[GGA-PBEsol] zirconium titanate (I-4m2), +2.4% uniaxial strain along [110]: energy relative to the unstrained cell = 3.028 meV/atom, uniaxial stress, positive in tension = 3.294 GPa
[PW91] GaBP2 (P3m1), +2% biaxial strain in the (0001) plane: energy relative to the unstrained cell = 9.025 meV/atom, mean in-plane stress, positive in tension = 4.341 GPa
[PET-OMAD-S (machine-learned potential)] Co5NbTa2Ti2 (P4/mmm), +1.5% biaxial strain in the (110) plane: energy relative to the unstrained cell = 3.809 meV/atom, mean in-plane stress, positive in tension = 3.022 GPa
[PET-OMat-S (machine-learned potential)] HfSSe, sheet, +0.8% biaxial strain in its plane: energy relative to the unstrained cell = 1.464 meV/atom, mean in-plane stress, positive in tension = 0.709 N/m
[SevenNet-l3i5 (machine-learned potential)] AlInN2 (P3m1), +0.5% uniaxial strain along [0001]: energy relative to the unstrained cell = 0.255 meV/atom, uniaxial stress, positive in tension = 1.231 GPa
[GGA-PBEsol] NiCe2Si3 (P-6m2), +3% uniaxial strain along [11-20]: energy relative to the unstrained cell = 6.498 meV/atom, uniaxial stress, positive in tension = 3.991 GPa
[PET-OMAD-S (machine-learned potential)] KNaAl2Te4 (I422), -1.5% uniaxial strain along [001]: energy relative to the unstrained cell = 1.299 meV/atom, uniaxial stress, positive in tension = -0.955 GPa
[PET-OMat-S (machine-learned potential)] antiperovskite GaCr3N (Pm-3m), +1% biaxial strain in the (001) plane: energy relative to the unstrained cell = 2.490 meV/atom, mean in-plane stress, positive in tension = 3.511 GPa
[MACE-MPA-0 (machine-learned potential)] Sn2Cd3Pt3 (Pm), -3% biaxial strain in the (001) plane, other dimensions held (remark: doubtful: it relaxed to a cell whose proportions differ from the given one's by over 8%): energy relative to the unstrained cell = 25.54 meV/atom, mean in-plane stress, positive in tension = -7.305 GPa
[CHGNet 0.3.0 (machine-learned potential)] Ag2Pt3Ru5 (Cmmm), -3% uniaxial strain along [100]: energy relative to the unstrained cell = 2.296 meV/atom, uniaxial stress, positive in tension = -1.438 GPa
[GGA-PBEsol] V2NbTa3N6 (P321), +0.8% biaxial strain in the (0001) plane: energy relative to the unstrained cell = 2.781 meV/atom, mean in-plane stress, positive in tension = 5.378 GPa
[GGA-PBEsol] SnGe3 (P-3m1), -1.6% biaxial strain in the (0001) plane: energy relative to the unstrained cell = 5.568 meV/atom, mean in-plane stress, positive in tension = -2.224 GPa
[SevenNet-0 (machine-learned potential)] Ni5PtFe4 (P2/m), -4.5% biaxial strain in the (100) plane, other dimensions held: energy relative to the unstrained cell = 75.52 meV/atom, mean in-plane stress, positive in tension = -26.69 GPa
[GGA-PBEsol] kesterite-type CZTS, -1.5% uniaxial strain along [001]: energy relative to the unstrained cell = 0.731 meV/atom, uniaxial stress, positive in tension = -0.764 GPa
[GFN1-xTB (tight binding)] CuPt-ordered Ga2PAs (R3m), +1% uniaxial strain along [11-20]: energy relative to the unstrained cell = 0.587 meV/atom, uniaxial stress, positive in tension = 0.843 GPa
[PET-OMAD-S (machine-learned potential)] Pt2Pd2GeSi3 (Pm), -0.5% biaxial strain in the (001) plane: energy relative to the unstrained cell = 0.516 meV/atom, mean in-plane stress, positive in tension = -1.095 GPa